{"compound": "Li2 O3 Ta1", "space_group": "C2/m", "system": "Immm order", "method": "GGA-PBEsol", "density of states within about 0.4 eV of the Fermi level [states/eV per atom]": 0.190, "energy relative to the C2/m order [meV/atom]": -19.32}
{"compound": "Mo1 N6 Ti1 Zr4", "space_group": "Amm2", "method": "GGA-PBEsol", "density of states within about 0.4 eV of the Fermi level [states/eV per atom]": 0.402}
{"compound": "Au1 F6 Li1 Na1", "space_group": "P-31c", "method": "r²SCAN", "remark": "doubtful: the average over energy may be far from the value at the Fermi level itself, and can even change the other way", "density of states within about 0.4 eV of the Fermi level [states/eV per atom]": 0.612}
{"compound": "Al3 In1 La4 Zn4", "space_group": "Pm", "system": "-0.75% uniaxial strain along [100]", "method": "rev-vdW-DF2", "density of states within about 0.4 eV of the Fermi level [states/eV per atom]": 0.613}
{"compound": "FeZn13", "space_group": "C2/m", "system": "+2.4% biaxial strain in the (001) plane, other dimensions held", "method": "r²SCAN", "density of states within about 0.4 eV of the Fermi level [states/eV per atom]": 0.279, "mean in-plane stress, positive in tension [GPa]": 4.970}
{"compound": "ordered Hf1.5Zr0.5C", "space_group": "C2/m", "method": "GGA-PBEsol", "density of states within about 0.4 eV of the Fermi level [states/eV per atom]": 0.531, "energy relative to the R-3m order [meV/atom]": 0.284}
{"compound": "Ba2 Ir3 Pt1", "space_group": "R-3m", "method": "BLYP", "density of states within about 0.4 eV of the Fermi level [states/eV per atom]": 0.836}
{"compound": "Ir5 Ru7", "space_group": "P3m1", "method": "LDA", "density of states within about 0.4 eV of the Fermi level [states/eV per atom]": 0.859}
{"compound": "Co1 Ir2 Pd1 Si2", "space_group": "P3m1", "method": "HISS", "density of states within about 0.4 eV of the Fermi level [states/eV per atom]": 0.269, "spin polarisation near the Fermi level [%]": -8.61, "largest spin moment on one atom [μB]": 2.275}
{"compound": "Co1 Fe5 Rh2", "space_group": "I4/mmm", "method": "vdW-DF2", "density of states within about 0.4 eV of the Fermi level [states/eV per atom]": 0.961, "spin polarisation near the Fermi level [%]": -44.24, "largest spin moment on one atom [μB]": 2.767}
{"compound": "C26H12Cl4GaSe14", "space_group": "P21/m", "system": "on the lattice of C26H12Cl4GaS14", "method": "HSE06+D3(BJ)", "density of states within about 0.4 eV of the Fermi level [states/eV per atom]": 0.040}
{"compound": "Mn3 Ni7 Pd1 Pt1", "space_group": "Pmmm", "system": "at 6 GPa", "method": "SOGGA", "density of states within about 0.4 eV of the Fermi level [states/eV per atom]": 1.084, "spin polarisation near the Fermi level [%]": 15.56, "largest spin moment on one atom [μB]": 3.191}